Calculated properties

UFeB4 (space group Pbam) / r2SCAN / U 6d contribution to N(E_F) in states per eV per U atom: 0.23 / U 5f contribution to N(E_F) in states per eV per U atom: 1.96 / Fe 3d contribution to N(E_F) in states per eV per Fe atom: 0.58 / B 2p contribution to N(E_F) in states per eV per B atom: 0.077
Ru3Pu5 (space group No. 140) / r2SCAN / 6d-projected electron count per Pu site in the occupied bands: 2.2 / centroid of the occupied Pu 6d PDOS (E_F = 0): -2.24 eV / 5f-projected electron count per Pu site in the occupied bands: 5.3 / centroid of the occupied Pu 5f PDOS (E_F = 0): -1.13 eV / 4d-projected electron count per Ru site in the occupied bands: 7.2 / centroid of the occupied Ru 4d PDOS (E_F = 0): -2.28 eV
ScBaF6 (space group No. 166) / r2SCAN / intraband plasma frequency: 1.10 eV / RMS Fermi velocity: 1.08 ×10⁵ m/s / bulk resistivity × electron mean free path: 51.8 ×10⁻¹⁶ Ω m² / minimum plasma energy ħω_p: 0.37 eV / maximum plasma frequency: 1.32 eV / ρλ along the most favorable axis: 36.7 ×10⁻¹⁶ Ω m²
Cs3Rb2KF6 (space group C2/m) / r2SCAN / avg. Bader charge (Cs): 0.89 e / avg. Bader charge (Rb): 0.88 e / avg. Bader charge (K): 0.88 e / avg. Bader charge (F): -0.89 e
Ga6Rh4Sr (space group No. 187) / r2SCAN / 4d-projected electron count per Rh site in the occupied bands: 8.5 / centroid of the occupied Rh 4d PDOS (E_F = 0): -2.44 eV / 4s-projected electron count per Ga site in the occupied bands: 1.1 / centroid of the occupied Ga 4s PDOS (E_F = 0): -6.51 eV / 4p-projected electron count per Ga site in the occupied bands: 2.0 / centroid of the occupied Ga 4p PDOS (E_F = 0): -3.51 eV
Pa2O2Cl5 (space group Cmmm) / r²SCAN+rVV10 / electron DOS effective mass: 14 mₑ / conduction-band effective DOS at 300 K: 1.3e+21 per cm³ / energy distance to the next-lowest conduction band with the same spin orientation: 0.45 eV / hole mass: 35 mₑ / hole DOS effective mass: 16 mₑ / VB effective density of states at 300 K: 1.6e+21 per cm³
NpSc2Na3S6 (space group No. 12) / r2SCAN / magnetization M: 0.00 Bohr magnetons per atom
Ta2CaTl2O7 (space group No. 12) / r²SCAN+rVV10 / average Bader volume of Tl: 26.1 Å³ / average Bader volume of Ca: 12.2 Å³ / average Bader volume of Ta: 8.8 Å³ / average Bader volume of O: 13.4 Å³